- TiMo2 in I4/mmm: DFT (PBEsol) (remark: without LO-TO splitting) highest zone-center phonon frequency 263 cm⁻¹
- rhombohedral ZnSiN2 (zinc silicon nitride) in #160, under biaxial strain of +4.5% in the (11-20) plane, other dimensions fixed: PET-OMAD-S (machine-learned potential) energy relative to the unstrained cell 50.72 meV/atom, mean in-plane stress, positive in tension 15.12 GPa